Calculated properties

formula & symmetry & case & theory & remark & result \\
\hline
free pair of neutral sulfur and yttrium atoms & - & lowest state found, E(AB) − E(A) − E(B) & scalar-relativistic r2SCAN & not checked against measurements & interaction energy (0.5 Å apart) 1202.7 eV; interaction energy (0.6 Å apart) 683.3 eV; interaction energy (0.7 Å apart) 424.9 eV; interaction energy (0.8 Å apart) 277.7 eV; interaction energy (0.9 Å apart) 183.4 eV; interaction energy (1 Å apart) 119.6 eV \\
cubic yttrium oxide & - & Al$_{\mathrm{i}}$ & DD-RSH-CAM & a lower state may be missing; this method missed its lab check on levels & emission width at 300 K (hole capture at charge +2) 0.66 eV \\
Ti_6 supported on non-terminated Si(100) with a p(2×2) buckled-dimer structure & - & most favorable adsorption geometry found, cluster unreacted with the surface & r2SCAN+rVV10 & this method missed its lab check; an atom lies within the surface; a larger cell may hold a lower, longer shape; rests on an intact structure that is metastable against reacting with the surface; the program warned about an electronic state; the flat form isn't level & binding energy per atom against isolated adatoms (positive if bound) -0.15 eV; energy to detach one atom as an isolated adatom -0.15 eV; energy per atom relative to the bulk metal -0.06 eV; binding energy per atom against free atoms (positive if bound) 4.94 eV; energy to split into adsorbed clusters of 4 and 2 atoms 0.40 eV; energy to split into adsorbed clusters of 3 and 3 atoms 0.92 eV \\
gaseous Co2(CO)8 & - & name: dicobalt octacarbonyl & B2GP-PLYP-D3(BJ)//ωB97X-D3(BJ) & not checked against measurements & anion vertical detachment energy (the anion is rearranged) 2.62 eV \\
Lu$_{3}$Cu$_{4}$Si$_{4}$ & No. 71 & r2SCAN-optimized geometry with lattice parameters a < b < c & HSE06 + Boltzmann transport with a constant mean free path & not checked against measurements & transverse orbital magnetoresistance Δρ/ρ (averaged over three axes, with field times mean free path at 100 T nm) 1.4 %; transverse orbital magnetoresistance Δρ/ρ (averaged over three axes, with field times mean free path at 1000 T nm) 35 %; longitudinal orbital magnetoresistance Δρ/ρ (averaged over three axes, with field times mean free path at 100 T nm) 0.44 %; longitudinal orbital magnetoresistance Δρ/ρ (averaged over three axes, with field times mean free path at 1000 T nm) 7.2 % \\
reaction of F⁻ with the Si(SiH$_{3}$)$_{3}$–Br cluster model of halogen-etched Si that breaks the Si–Br bond in water & - & extra explicit waters: 3, etchant: 1 M, mechanism: associative & LC-ωPBE-D3(BJ)/SMD//B3LYP-D4 & this method missed its lab check; the change with temperature is unreliable; rough, as its top isn't a saddle & log10 of the Eyring rate per bond in s⁻¹ (80 °C, 1 mol/L of etchant) 3.1 \\
indium zinc oxide (amorphous, 2 In per 1 Zn) & - & O atom (bonded to 2 In and 2 Zn; to 3 In and 2 Zn without the defect; 3.36 Å from the defect) at an O vacancy (charge +2; the missing O was bonded to 3 In; nearest metals In at 2.1 Å, In at 2.6 Å, In at 3.4 Å, In at 3.5 Å and In at 3.5 Å) & r²SCAN & not checked against measurements; a learned potential made the glass; without the cell's charged background, about 0.2 eV higher per unit of positive charge; with the core hole its sign may differ & initial-state O 1s binding-energy shift (relative to its element's mean in the defect-free film) -0.03 eV; initial-state O 1s binding-energy shift (relative to the same atom without the defect) 0.22 eV \\
the reaction Ru(dmpd)2* → Ru(dmpd)* + dmpd* on Ru(10-11) & - & dmpd: 2,4-dimethylpentadienyl & RPBE//rev-vdW-DF2 & the path may rise further; only an estimate, as no saddle converged & energy of the transition state relative to the gas-phase reactant 2.03 eV \\
bulk Si (Fd-3m) containing Sb_Si defects at a site fraction of 1.56% (7.7×10²⁰ cm⁻³) & - & periodic charge-neutral doping, pristine r2SCAN lattice constants, SOC not included & TASK on r2SCAN geometries & not checked against measurements & Fermi level above the conduction band edge (undoped host with as many electrons in rigid bands) 0.247 eV; density of states at the Fermi level (undoped host with as many electrons in rigid bands) 5.8e+21 per eV per cm³ \\
gas-phase dissociative ionization e⁻ + SnH3(NEt2) → SnH3⁺ + NEt2 + 2 e⁻ & - & - & PBE0-D3(BJ)//ωB97X-D3(BJ) & not checked against measurements & thermochemical threshold energy at 0 K 10.00 eV \\
a single Cu adatom on Ta(110) with Zr in a quarter of its top layer & - & - & r2SCAN+rVV10 & the slab's magnetism may be an artefact; the added element's arrangement is assumed & distance to the nearest Ta atom (at the easiest hop's saddle) 2.45 Å; height above the clean surface's outermost atom (at the easiest hop's saddle) 1.81 Å; Bader charge (at the easiest hop's saddle) -0.46 e; magnitude of its Hirshfeld spin moment (at the easiest hop's saddle) 0.00 μB \\
a-InGaZnO$_{4}$ model prepared by cooling at 270 K/ps & - & Zn atom (neighbours O at 1.91, 1.96, 1.99 and 2.03 Å; nearest metal Zn at 3.05 Å), defect-free quenched configuration #6 & r²SCAN & not checked against measurements; a learned potential made the glass & initial-state Zn 1s binding-energy shift (relative to its element's mean in the defect-free film) -0.58 eV \\
the gas-phase dissociative ionization e⁻ + acac → CH3CCHC(O)CH3⁺ + O + 2 e⁻ & - & parent molecule: the neutral radical of the acetylacetonato ligand & r2SCAN-D4//ωB97X-D3(BJ) & not checked against measurements & thermochemical threshold energy at 0 K 12.90 eV \\
AlSb (aluminum antimonide) & No. 216 & Sb-site Te at the (111) ISF, q = +1, with respect to the same defect in the bulk on the polar fault's low-energy side & PBEsol on rescaled r2SCAN geometries (VASP) & not checked against measurements; uncertain by about 0.005 eV from the potential step across the fault & site energy (0.5 Å from the fault's middle towards the anion face, in hexagonal stacking) -0.007 eV; site energy (3.1 Å from the fault's middle towards the cation face, in hexagonal stacking) -0.006 eV \\
MoSi$_{2}$ (molybdenum disilicide) & No. 139 & Mn$_{\mathrm{Mo}}$ & RPBE & not checked against measurements; it's magnetic in only some functionals & formation energy relative to that of Mn's most stable site (extreme Mo-rich limit, where a native defect costs no energy) 2.81 eV; formation energy relative to that of Mn's most stable site (extreme Si-rich limit, where a native defect costs no energy) 0.00 eV; formation energy relative to that of Mn's most stable site (chemical potentials midway between their two extremes) 0.00 eV \\
gas-phase dissociative electron attachment e⁻ + ZnEtCl → ZnEt⁻ + Cl & - & - & r2SCAN-D4//ωB97X-D3(BJ) & not checked against measurements & thermochemical threshold energy at 0 K 3.93 eV \\